Mg₂AgPd₃Al₄ in P1, No. 1 was studied in MACE-MPA-0 (machine-learned potential) (remark: doubtful), where its alloy formation enthalpy from the C2/m parent compounds MgAg₂Al₂ and MgPd₂Al₂ equals -2.218 meV atom⁻¹.